Simulation summary

DFT (LDA) run on Cd3ZnS3Te in P1, Sb substituting for Cd (site 2 of 6), 1 in 12 (remark: doubtful: it includes the strain energy of another functional's geometry) finished: substitution energy = 1.99 eV
BEEF-vdW run on Ba2ScSbO6 in Fm-3m, S substituting for O, 1 in 24 (remark: doubtful: it includes the strain energy of another functional's geometry) finished: substitution energy = 3.95 eV
PET-OMAD-S (machine-learned potential) run on MgCd₃SeTe₃ in Amm2, orthorhombic, As_{Se} defect, site fraction 1/4 finished: substitution energy = 1.45 eV
PET-OMAD-S (machine-learned potential) run on Mg3Y3PdGa2 in P31m, Ca substituting for Y, 1 in 9 finished: substitution energy = 0.54 eV